Computed values

compound	symmetry	functional	remark	ΔH_f [eV per atom]
Au2C3Se3	P-1, no. 2	r2SCAN meta-GGA	doubtful: it includes the strain energy of another functional's geometry	0.18